First-principles data

formula & symmetry & case & functional & result \\
\hline
Br2 S2 & Aea2, orthorhombic & - & HSE06 & calculated direct band gap 3.08 eV; calculated E$_g$ (with SOC) 2.83 eV \\
Sc4Ag3Au2 & P-3m1 & - & r²SCAN & formation enthalpy -0.47 eV/atom \\
Ba2 Ge3 Mg4 Si1 & P-4m2, tetragonal & - & r²SCAN & occupation n_5p per Ba atom 6.0; barium 5p band centre (filled states only, Fermi level at zero) -13.46 eV; occupation n_4s per Ge atom 1.7; germanium 4s band centre (filled states only, Fermi level at zero) -7.97 eV; occupation n_4p per Ge atom 4.1; germanium 4p band centre (filled states only, Fermi level at zero) -1.71 eV \\
Ir1 La3 Rh2 Sn3 & P-62m, hexagonal & recoil-free γ-ray resonance absorption by iridium-193 & r²SCAN & Ir isomer shift relative to Ir metal -0.04 mm/s \\
Sn$_2$H$_3$CPO$_3$Cl$_2$ & P-1, triclinic & recoil-free γ-ray resonance absorption by tin-119 & r2SCAN+rVV10 & ⟨δ⟩ relative to CaSnO$_3$ or SnO$_2$ 3.61 mm/s \\
chalcopyrite CuGaSe$_2$ & - & - & GW (G0W0 from r2SCAN) & Z factor at the valence band edge 0.69; spectral weight of the quasiparticle peak at the CBM 0.76 \\
La4 Ru1 Te3 & P2/c, monoclinic & - & r2SCAN+rVV10 & cell volume per atom 32.9 Å^3/atom \\
Ag2 Ca8 Rh1 & C2/m, monoclinic & - & r²SCAN & DOS(E$_F$) 0.76 per eV per atom \\
K2Na2LiReO6 & C2/m & - & r²SCAN & principal EFG component V$_{zz}$ at the Re site -16.8 ×10²¹ V/m²; Re-site field-gradient asymmetry parameter 0.54; magnitude of the Re quadrupole coupling constant 786 MHz; highest-frequency Re NQR line 224 MHz \\
As4 Ba3 Pt4 & Immm, orthorhombic & - & r²SCAN & occupation n_4p per As atom 3.9; arsenic 4p band centre (filled states only, Fermi level at zero) -3.34 eV \\
Pt11 Zr9 & I4/m, tetragonal & - & r²SCAN & Drude plasma energy ħΩ_p 2.48 eV; root-mean-square Fermi velocity 2.78 ×10⁵ m/s; ρ$_0$ × λ 23.5 ×10⁻¹⁶ Ω m²; minimum plasma frequency 2.33 eV; largest principal plasma frequency 2.74 eV; ρλ product along the best axis 19.6 ×10⁻¹⁶ Ω m² \\
V2Ru5Ir & Cm & - & r²SCAN & L* (CIELAB colour) 86; CIELAB a* -1; b* coordinate in CIELAB colour space -2; chroma C* 2 \\
Sc2 Y1 Zr1 & C2/m, monoclinic & - & r²SCAN & C$_{46}$ -1.5 GPa \\
Cs1 Cu1 F4 Rb1 & Cmcm, orthorhombic & - & r2SCAN+U & calculated band gap E$_g$ 2.34 eV \\
NbS$_3$-I & P-1, triclinic & - & r2SCAN+rVV10 & Pugh's ratio B/G 1.66; longitudinal elastic wave velocity (v$_l$) 4.54 km s⁻¹; transverse sound velocity 2.62 km s⁻¹; mean sound velocity v$_m$ 2.91 km s⁻¹; Θ$_D$ 324 K; minimum lattice contribution to the thermal conductivity 0.76 W m-1 K-1 \\
S2 Sn1 Sr1 & P2$_1$/c, monoclinic & - & r2SCAN+rVV10 & formation enthalpy -1.51 eV/atom \\
In1 O9 Ta3 & P2$_1$/m, monoclinic & - & r²SCAN & average atomic basin volume of indium from Bader analysis 11.8 Å³; average atomic basin volume of tantalum from Bader analysis 9.1 Å³; average atomic basin volume of oxygen from Bader analysis 13.1 Å³ \\
SnF3 & P42/mcm & 119Sn Mössbauer spectrum & r²SCAN & ⟨δ⟩ relative to CaSnO$_3$ or SnO$_2$ 2.20 mm/s \\
B4 Ir3 La2 Rh2 & Fmmm, orthorhombic & - & r²SCAN & C$_{44}$ 94.9 GPa; C$_{55}$ 105 GPa; C$_{66}$ 96.3 GPa \\
Ag2 Mg1 Mn2 O6 & R-3, rhombohedral & - & HSE06 & calculated band gap E$_g$ 2.57 eV \\
Co4 Rh3 & I4/mmm, tetragonal & - & r²SCAN & product of resistivity and electron mean free path along the least favourable axis 12.2 ×10⁻¹⁶ Ω m²; spin polarisation of the current 25 % \\
F6 P1 Tl1 & R-3, rhombohedral & - & r²SCAN & average atomic basin volume of thallium from Bader analysis 29.2 Å³; average atomic basin volume of phosphorus from Bader analysis 2.2 Å³; average atomic basin volume of fluorine from Bader analysis 14.0 Å³ \\
Cr1 Ga2 Nb6 & P-62m, hexagonal & - & r²SCAN & volume-normalized absorption cross section of a small nanosphere in water (400–700 nm) 11 μm²/μm³; volume-normalized absorption cross section of a small nanosphere in water (700–1350 nm) 4.1 μm²/μm³ \\
Ca1 Pd1 Rh1 Y1 & F-43m, cubic & - & r²SCAN & C$_{11}$ 115 GPa; C$_{12}$ 74.5 GPa; C$_{44}$ 31.3 GPa \\